Computed values

compound  system  theory  remark  isotropic ⁹³Nb hyperfine coupling a [MHz]
baddeleyite-type HfO2  Nb dopant on a Hf site paired with a Si dopant on a Hf site, charge -1, spin 1, about C1 symmetry, nucleus: Nb with 7 O at 2.10 to 2.31 Å, part of the defect and with the most spin  DD-PBE0 on HSE06 geometries  transition-metal guests' couplings missed their lab check; much of the isotropic part may be the PAW potential's error; the PAW potential put a test molecule's isotropic part far off; the orbital term is left out, and may be large  -228